With SCAN, we obtain for BeZnTeSe (Cc) (remark: doubtful: it includes the strain energy of another functional's geometry) a ΔH_mix relative to BeZnTe₂ (I4̄2d) and BeZnSe₂ (I4̄2d) of 20.18 meV/atom.